Simulation summary

| Compound | Symmetry | Case | Method | Remark | A<sub>iso</sub>(¹⁷⁷Hf) [MHz] | Axial part (A∥ − A<sub>iso</sub>)/2 of the ¹⁷⁷Hf hyperfine tensor [MHz] |
|---|---|---|---|---|---|---|
| HfO<sub>2</sub> | Pca2<sub>1</sub>, No. 29 | hydrogen interstitial paired with an yttrium-on-hafnium substitution, charge -1, spin 1/2, about C1 symmetry, nucleus: Hf with 7 O at 2.01 to 2.27 Å and 1 H at 2.18 Å, 2.18 Å from the atom with the most spin | PBEsol on HSE06 geometries | this charge is never the stable one; the electron may be partly the host's own; the isotropic part lacks core polarization | 19.6 | 8.10 |